Relaxed structures from a DFT study of the aqueous cleavage of the Si-O bond of Si(OH)F2-OSiH3 (a cluster model of SiO2) by HF; 6 further explicit waters

They can include metastable forms and fragments. Learned potentials proposed many of the starting structures.

The reactants' complex (3 F, 17 H, 8 O and 2 Si atoms, singlet), relaxed in B3LYP-D4 in a continuum of water:
30
pbc="F F F"
O 2.004 -0.871 -0.799
Si 1.916 -0.769 0.794
F 3.364 -0.327 1.312
F 1.673 -2.204 1.461
O 0.814 0.245 1.343
Si 0.233 1.357 2.423
F -0.069 -1.299 -2.078
O -1.371 0.736 -1.656
O -1.91 -1.792 1.676
O -0.945 -3.198 -0.443
O 0.315 2.608 -1.129
O 2.737 1.626 -1.887
O -2.935 0.298 0.325
H 1.164 -1.064 -1.357
H 1.261 2.401 2.632
H -0.996 1.947 1.857
H -0.065 0.673 3.702
H -1.978 0.575 -0.841
H -0.709 1.488 -1.438
H 0.117 3.414 -1.631
H -2.604 -2.337 2.077
H -1.541 -2.345 0.94
H -0.161 -3.723 -0.223
H -0.627 -2.524 -1.093
H 1.211 2.312 -1.442
H -0.83 -0.131 -1.842
H 2.873 1.608 -2.847
H 2.594 0.691 -1.63
H -2.955 1.062 0.923
H -2.578 -0.457 0.87

The products' complex (3 F, 17 H, 8 O and 2 Si atoms, singlet), relaxed in B3LYP-D4 in a continuum of water:
30
pbc="F F F"
O -2.284 1.69 1.544
Si -2.58 1.121 0.005
F -3.198 -0.357 0.617
F -4.045 1.423 -0.68
O 1.304 0.077 1.482
Si 0.501 -0.285 2.886
F -1.99 2.574 -0.634
O -1.452 0.294 -0.921
O 0.546 1.424 -1.981
O 2.096 -0.516 -2.653
O 1.547 2.42 0.159
O 1.557 -1.863 -0.347
O -1.076 -2.427 -0.744
H -2.54 1.068 2.24
H -0.791 -0.957 2.605
H 1.321 -1.178 3.745
H 0.273 1 3.583
H 0.632 -2.187 -0.485
H -0.291 0.954 -1.587
H 1.509 1.605 0.723
H 1.184 0.684 -2.291
H -1.402 -0.685 -0.825
H 3.029 -0.258 -2.708
H 2.021 -1.076 -1.839
H 0.994 1.88 -1.177
H 2.485 2.659 0.107
H 1.436 -0.65 0.813
H 2.076 -2.636 -0.076
H -1.54 -2.875 -0.018
H -1.321 -2.92 -1.544

An intermediate (3 F, 17 H, 8 O and 2 Si atoms, singlet), relaxed in B3LYP-D4 in a continuum of water:
30
pbc="F F F"
O 0.032 0.755 2.003
Si -0.116 -0.913 1.926
F 0.343 -1.058 3.563
F -1.541 -1.637 2.278
O 1.152 -1.868 1.426
Si 2.291 -2.745 2.258
F -0.633 -0.745 0.31
O 1.935 -1.316 -1.233
O -2.612 0.256 -1.234
O 1.149 1.192 -1.964
O -2.24 2.889 -0.67
O -1.09 0.795 -3.475
O 0.201 2.406 0.01
H 0.35 1.103 2.85
H 3.102 -3.437 1.23
H 1.646 -3.747 3.137
H 3.169 -1.859 3.058
H -1.711 0.524 -2.76
H 2.896 -1.441 -1.204
H 1.624 -1.52 -0.324
H -1.989 -0.186 -0.617
H -3.434 -0.255 -1.204
H 0.614 1.883 -0.814
H 1.461 0.291 -1.689
H -2.784 3.204 0.068
H -2.543 1.964 -0.85
H 0.378 1.029 -2.567
H -1.034 0.029 -4.067
H 0.147 1.761 0.79
H -0.763 2.645 -0.236

The products' complex (3 F, 17 H, 8 O and 2 Si atoms, singlet), relaxed in B3LYP-D4 in a continuum of water:
30
pbc="F F F"
O -2.405 1.721 1.489
Si -2.642 1.409 -0.119
F -3.452 -0.014 0.257
F -3.977 2.004 -0.854
O 0.678 -0.099 1.434
Si 0.218 -0.005 3.02
F -1.751 2.761 -0.609
O -1.588 0.465 -1.099
O 0.427 1.343 -2.327
O 2.255 1.18 -0.352
O 2.882 -1.242 -1.532
O 0.93 -2.335 -0.02
O -1.463 -2.047 -1.241
H -1.88 2.514 1.671
H 0.147 1.434 3.357
H -1.095 -0.658 3.242
H 1.221 -0.666 3.897
H 1.692 -2.048 -0.594
H -1.6 -0.575 -1.133
H 2.837 -0.343 -1.131
H 0.707 0.696 -2.993
H -0.768 0.853 -1.615
H 1.719 0.847 0.411
H 2.793 1.915 -0.02
H 1.153 1.355 -1.649
H 3.781 -1.557 -1.355
H 0.736 -0.983 0.98
H 1.203 -3.162 0.406
H -0.605 -2.262 -0.79
H -2.151 -2.502 -0.73

An intermediate (3 F, 17 H, 8 O and 2 Si atoms, singlet), relaxed in B3LYP-D4 in a continuum of water:
30
pbc="F F F"
O -1.215 -0.8 0.188
Si -1.652 0.371 -0.859
F -2.678 0.049 -2.085
F -0.961 1.839 -0.771
O -0.297 -0.075 -2.063
Si -0.419 -0.992 -3.482
F -2.934 0.885 0.099
O -0.903 -0.144 2.891
O -2.751 1.95 2.673
O 2.693 -0.51 0.703
O 1.964 0.727 -1.53
O 0.87 -2.428 -0.015
O 1.687 0.636 2.904
H -0.441 -1.401 -0.007
H -1.171 -2.226 -3.178
H -1.087 -0.203 -4.536
H 0.976 -1.298 -3.862
H 1.611 -1.823 0.23
H -1.033 -0.447 1.965
H -1.509 0.628 2.961
H -2.879 1.696 1.738
H -2.36 2.837 2.638
H 1.973 1.688 -1.392
H 3.633 -0.699 0.847
H 0.697 0.296 -1.809
H 2.283 0.318 -0.674
H 1.702 1.603 2.84
H 1.118 -2.801 -0.874
H 0.721 0.393 2.923
H 2.361 -0.071 1.536
